Computed values

1. VTe2, 2D slab, double layer, 180° relative rotation, Te facing a hollow of the other layer: rev-vdW-DF2 magnetic moment 0.30 μB per atom